Simulation summary

Sn2LaMg (space group P4/mmm) by optB88-vdW => volume 27.7 Å³/atom
InAsO4 (space group Cmmm) by PBEsol => volume 11.1 Å³/atom